Simulation summary

## hexagonal Sb2Te (P-3m1), +1.6% uniaxial strain along [1-100]
HSE06+D3(BJ) results
V/N: 29.7 A^3/atom

## HfMoVN$_{3}$ (Imm2)
hybrid DFT (HSE06) results
V/N: 10.2 A^3/atom